Calculated properties

With r²SCAN, we obtain for CuCa2Ge3 in Pmm2 a number of electrons in occupied 3d states per Cu atom of 9.8, an occupied Cu 3d band centre relative to EF of -3.48 eV, a number of electrons in occupied 4s states per Ge atom of 1.5, an occupied Ge 4s band centre relative to EF of -8.99 eV, a number of electrons in occupied 4p states per Ge atom of 3.4 and an occupied Ge 4p band centre relative to EF of -2.97 eV. Calculations on Pd4AgAu5 in P4/mmm with r²SCAN yield a number of electrons in occupied 4d states per Pd atom of 9.4, an occupied Pd 4d band centre relative to EF of -2.03 eV, a number of electrons in occupied 4d states per Ag atom of 9.8, an occupied Ag 4d band centre relative to EF of -4.46 eV, a number of electrons in occupied 5d states per Au atom of 9.8 and an occupied Au 5d band centre relative to EF of -3.79 eV. With r²SCAN, we obtain for AlZn3Au2 in Cmcm a number of electrons in occupied 5d states per Au atom of 9.7, an occupied Au 5d band centre relative to EF of -5.51 eV, a number of electrons in occupied 3d states per Zn atom of 10, an occupied Zn 3d band centre relative to EF of -7.69 eV, a number of electrons in occupied 3p states per Al atom of 3.0 and an occupied Al 3p band centre relative to EF of -3.90 eV. Calculations on K2CeO3 in C2/m with r²SCAN yield a number of electrons in occupied 2p states per O atom of 4.9 and a VBM-referenced center of mass of the occupied O 2p partial DOS of -0.92 eV. Calculations on barićite (Mg3(PO4)2·8H2O) with r²SCAN+rVV10 yield a number of electrons in occupied 1s states per H atom of 0.4, a VBM-referenced center of mass of the occupied H 1s partial DOS of -6.90 eV, a number of electrons in occupied 3p states per P atom of 1.0, a VBM-referenced center of mass of the occupied P 3p partial DOS of -4.61 eV, a number of electrons in occupied 2p states per O atom of 5.1 and a VBM-referenced center of mass of the occupied O 2p partial DOS of -3.14 eV. With r²SCAN, we obtain for AgSbF4 in I4_1md a number of electrons in occupied 4d states per Ag atom of 9.9, a VBM-referenced center of mass of the occupied Ag 4d partial DOS of -2.38 eV, a number of electrons in occupied 5s states per Sb atom of 1.5, a VBM-referenced center of mass of the occupied Sb 5s partial DOS of -6.90 eV, a number of electrons in occupied 5p states per Sb atom of 1.2 and a VBM-referenced center of mass of the occupied Sb 5p partial DOS of -5.39 eV. With r²SCAN, we obtain for Y4IrPd2 in R-3m a number of electrons in occupied 4d states per Y atom of 2.0, an occupied Y 4d band centre relative to EF of -2.30 eV, a number of electrons in occupied 5d states per Ir atom of 8.1, an occupied Ir 5d band centre relative to EF of -2.66 eV, a number of electrons in occupied 4d states per Pd atom of 9.3 and an occupied Pd 4d band centre relative to EF of -3.64 eV. Calculations on TaMnTe4 in C2/m with r²SCAN+rVV10 yield a number of electrons in occupied 3d states per Mn atom of 5.5, an occupied Mn 3d band centre relative to EF of -3.44 eV, a number of electrons in occupied 5d states per Ta atom of 3.9, an occupied Ta 5d band centre relative to EF of -2.92 eV, a number of electrons in occupied 5s states per Te atom of 1.9 and an occupied Te 5s band centre relative to EF of -11.36 eV. Calculations on MnLaSbO in P4/nmm with r²SCAN yield a number of electrons in occupied 5d states per La atom of 1.4, a VBM-referenced center of mass of the occupied La 5d partial DOS of -4.07 eV, a number of electrons in occupied 4f states per La atom of 0.2, a VBM-referenced center of mass of the occupied La 4f partial DOS of -3.22 eV, a number of electrons in occupied 3d states per Mn atom of 5.5 and a VBM-referenced center of mass of the occupied Mn 3d partial DOS of -3.23 eV. Calculations on Tl2CdNiF6 in Fm-3m with r²SCAN+U yield a number of electrons in occupied 3d states per Ni atom of 8.1, a VBM-referenced center of mass of the occupied Ni 3d partial DOS of -1.76 eV, a number of electrons in occupied 2p states per F atom of 5.7 and a VBM-referenced center of mass of the occupied F 2p partial DOS of -2.76 eV. With r²SCAN+rVV10, we obtain for CuIBr3 in P-1 a number of electrons in occupied 3d states per Cu atom of 9.5, a VBM-referenced center of mass of the occupied Cu 3d partial DOS of -2.42 eV, a number of electrons in occupied 5p states per I atom of 4.8, a VBM-referenced center of mass of the occupied I 5p partial DOS of -2.47 eV, a number of electrons in occupied 4p states per Br atom of 5.3 and a VBM-referenced center of mass of the occupied Br 4p partial DOS of -2.61 eV. With r²SCAN, we obtain for Ga4Ag2YCa in Amm2 a number of electrons in occupied 4p states per Ga atom of 2.5 and an occupied Ga 4p band centre relative to EF of -2.92 eV. Calculations on Cd2La2SbPO2 in P4mm with r²SCAN yield a number of electrons in occupied 2p states per O atom of 4.7 and a VBM-referenced center of mass of the occupied O 2p partial DOS of -4.03 eV. With r²SCAN, we obtain for Ag2CuLa in C2/c a number of electrons in occupied 5d states per La atom of 2.5, an occupied La 5d band centre relative to EF of -2.22 eV, a number of electrons in occupied 4f states per La atom of 0.2, an occupied La 4f band centre relative to EF of -2.32 eV, a number of electrons in occupied 3d states per Cu atom of 9.7 and an occupied Cu 3d band centre relative to EF of -2.98 eV. Calculations on TlAsS2O8 in R-3 with r²SCAN yield a number of electrons in occupied 4p states per As atom of 1.4, a VBM-referenced center of mass of the occupied As 4p partial DOS of -6.64 eV, a number of electrons in occupied 3p states per S atom of 1.2, a VBM-referenced center of mass of the occupied S 3p partial DOS of -6.80 eV, a number of electrons in occupied 2p states per O atom of 4.8 and a VBM-referenced center of mass of the occupied O 2p partial DOS of -3.64 eV. Calculations on Mo6Fe7 in R-3m with r²SCAN yield a number of electrons in occupied 4d states per Mo atom of 5.3, an occupied Mo 4d band centre relative to EF of -2.60 eV, a number of electrons in occupied 3d states per Fe atom of 6.7 and an occupied Fe 3d band centre relative to EF of -2.70 eV. With r²SCAN, we obtain for LiCm(CN2)2 in P21/m a Cm 6d electron count per atom (filled states) of 1.3, an ε_6d − E_VBM (Cm, occupied states) of -4.05 eV, a Cm 5f electron count per atom (filled states) of 7.1, an ε_5f − E_VBM (Cm, occupied states) of -1.65 eV, a number of electrons in occupied 2p states per C atom of 1.9 and a VBM-referenced center of mass of the occupied C 2p partial DOS of -4.93 eV. Calculations on CrCaNaCl6 in P-31c with r²SCAN+U+rVV10 yield a number of electrons in occupied 3d states per Cr atom of 4.4, a VBM-referenced center of mass of the occupied Cr 3d partial DOS of -1.96 eV, a number of electrons in occupied 3p states per Cl atom of 5.6 and a VBM-referenced center of mass of the occupied Cl 3p partial DOS of -1.63 eV. Calculations on Mo2BiF11 in Ibam with r²SCAN+U yield a number of electrons in occupied 2p states per F atom of 5.6 and a VBM-referenced center of mass of the occupied F 2p partial DOS of -4.02 eV. Calculations on Cu2Ag2AsO6 in C2/m with r²SCAN+U yield a number of electrons in occupied 4p states per As atom of 1.1, an occupied As 4p band centre relative to EF of -6.19 eV, a number of electrons in occupied 2p states per O atom of 5.0 and an occupied O 2p band centre relative to EF of -3.73 eV. With r²SCAN, we obtain for SnAgTi2 in P4/mmm a number of electrons in occupied 3d states per Ti atom of 2.9, an occupied Ti 3d band centre relative to EF of -1.70 eV, a number of electrons in occupied 4d states per Ag atom of 9.7, an occupied Ag 4d band centre relative to EF of -5.52 eV, a number of electrons in occupied 5s states per Sn atom of 1.4 and an occupied Sn 5s band centre relative to EF of -8.33 eV. With r²SCAN, we obtain for Ti3Bi2La2O12 in Fmm2 a number of electrons in occupied 6p states per Bi atom of 1.3, a VBM-referenced center of mass of the occupied Bi 6p partial DOS of -3.31 eV, a number of electrons in occupied 3d states per Ti atom of 2.0, a VBM-referenced center of mass of the occupied Ti 3d partial DOS of -3.09 eV, a number of electrons in occupied 2p states per O atom of 4.9 and a VBM-referenced center of mass of the occupied O 2p partial DOS of -2.17 eV. Calculations on Ca4Al6WO16 in I-43m with r²SCAN yield a number of electrons in occupied 3p states per Al atom of 0.7, a VBM-referenced center of mass of the occupied Al 3p partial DOS of -2.73 eV, a number of electrons in occupied 5d states per W atom of 3.2, a VBM-referenced center of mass of the occupied W 5d partial DOS of -3.94 eV, a number of electrons in occupied 2p states per O atom of 5.2 and a VBM-referenced center of mass of the occupied O 2p partial DOS of -1.94 eV. Calculations on C10H14Cl2N10O in P2/c with r²SCAN+rVV10 yield a number of electrons in occupied 2p states per C atom of 2.3, a VBM-referenced center of mass of the occupied C 2p partial DOS of -5.79 eV, a number of electrons in occupied 1s states per H atom of 0.5, a VBM-referenced center of mass of the occupied H 1s partial DOS of -7.15 eV, a number of electrons in occupied 2p states per O atom of 5.0 and a VBM-referenced center of mass of the occupied O 2p partial DOS of -4.35 eV.